First-principles data

CaCd2P2 in P-3m1, at 6 GPa / GGA-PBEsol (remark: without LO-TO splitting) / maximum zone-center phonon frequency (no LO-TO splitting): 286 cm^-1